Simulation summary

r2SCAN+rVV10 run on CoGaS3 [P-3m1] finished: bulk modulus = 51 GPa
r2SCAN+U run on KCa6V4O17 [C2/m] finished: bulk modulus = 73 GPa
r2SCAN+rVV10 run on SrCa2SnTe4 [P4/mmm] finished: bulk modulus = 41 GPa
r2SCAN+D3 run on Sr6Rh [Pnma] finished: bulk modulus = 14 GPa
r2SCAN run on MoRe3Al2 [P4mm] finished: bulk modulus = 254 GPa
r2SCAN+D4 run on chair graphane (CH) finished: bulk modulus = 80 GPa
r2SCAN+U run on PbVO4 [I41/a] finished: bulk modulus = 108 GPa
r2SCAN+rVV10 run on CsAl2SbTe2 [P-4m2] finished: bulk modulus = 34 GPa
r2SCAN+rVV10 run on SrPbSeS [P4/mmm] finished: bulk modulus = 54 GPa
r2SCAN+rVV10 run on HfSnO4 [P2_12_12] finished: bulk modulus = 188 GPa
r2SCAN run on Sc3ZnC [Pm-3m] finished: bulk modulus = 100 GPa
PBEsol run on BaCu2Ga [R-3m] finished: bulk modulus = 56 GPa